Computed values

1T-HfSe2, two-dimensional crystal, 4 layers by PBE+D3(BJ) → IP 5.43 eV